Simulation summary

NbTiO4 in No. 119, (100) surface plane, 7.9 Å film by revPBE (remark: doubtful: it includes the strain energy of another functional's geometry) => surface energy 0.5 J/m2
Hg4SeSTe2 in No. 6 by SCAN (remark: doubtful: it includes the strain energy of another functional's geometry) => energy of mixing from Hg2SeTe and Hg2STe in the P3m1 structure -0.465 meV/atom
WO3 in Pm-3m, neutral O vacancy, 32-atom cell by DFT-PBEsol (remark: doubtful: the moment doesn't fit the electron count, so bands are partly filled on this k-mesh) => net spin moment of the cell 0.659 μB, largest spin moment on one atom 0.058 μB
Ta3Nb3C4N2 in No. 5 by PET-OMat-S (machine-learned potential) => energy of formation -0.5 eV/atom